Compound	Symmetry	System	Functional	Remark	γ<sub>surf</sub> [J m-2]	experiment
(10-12) LiNiBi surface	P6<sub>3</sub>/mmc	spin-paired calculation	r2SCAN+rVV10	-	0.65	-
(10-1) Li<sub>6</sub>Ca<sub>3</sub>MgP<sub>2</sub>N<sub>8</sub> surface	P1	-	r²SCAN	may be polar	1.07	-
(11-23) Pd<sub>3</sub>Te<sub>2</sub> surface	R32	-	r²SCAN	-	0.67	-
ZnTiO3	C2/m	(001) surface	r²SCAN	-	0.82	-
(101) Sc<sub>2</sub>SiAs surface	Cmcm	-	r²SCAN	-	0.95	-
(311) HfTa<sub>2</sub>C<sub>2</sub> surface	Fddd	-	r²SCAN	-	2.90	-
(001) CuSbAs<sub>2</sub> surface	I-42d	-	r2SCAN+rVV10	-	0.63	-
(311) RuSn<sub>2</sub>H<sub>6</sub> surface	Fm-3m	-	r2SCAN+rVV10	may be polar	0.07	-
(301) Ta<sub>2</sub>WB<sub>2</sub> surface	P4/mbm	-	r²SCAN	-	3.75	-
CaHgMo2O8	I-4	(114) surface	r²SCAN	-	0.56	-
(010) Ag<sub>2</sub>CrGe<sub>8</sub>Te<sub>11</sub> surface	P1	-	r²SCAN	-	0.26	-
(111) ZrGeSi surface	Fdd2	-	r²SCAN	-	1.31	-
(111) Al<sub>4</sub>GeP<sub>3</sub> surface	P-43m	-	r²SCAN	-	0.73	-
Rh3Al	I4/mmm	(213) surface	r²SCAN	-	2.22	-
cubic diamond (C)	-	(311) surface	r²SCAN	-	4.71	C (diamond, Fd-3m): surface energy = 5 J/m² (freshly cleaved, rounded value)
Al2Se3	P61	(21-30) surface	r²SCAN	perhaps lowered by a distortion	0.52	-
(01-4) K<sub>2</sub>PbSnIBrCl<sub>4</sub> surface	P-1	-	r2SCAN+rVV10	-	0.22	-
(10-2) ordered Ga<sub>0.5</sub>Al<sub>1.5</sub>Te<sub>3</sub> surface	P1	-	r2SCAN+rVV10	-	0.49	-
(001) Ag<sub>4</sub>HgGe<sub>2</sub>S<sub>7</sub> surface	Cc	-	r²SCAN	-	0.31	-
YSc2In3Se6	P63/mcm	(0001) surface	r2SCAN+rVV10	may be polar	0.65	-
YNi2Zn3	P6/mmm	(20-21) surface, no spin	GGA-PBEsol	-	1.61	-
TaSbO5	P21/c	(101) surface	r²SCAN	-	1.36	-
(4-50) SiC<sub>2</sub>H<sub>4</sub>F<sub>4</sub> surface	P-1	-	r2SCAN+rVV10	-	0.09	-
(10-2) LiVO<sub>3</sub>·H<sub>2</sub>O surface	P2<sub>1</sub>/m	-	r2SCAN+rVV10	-	0.52	-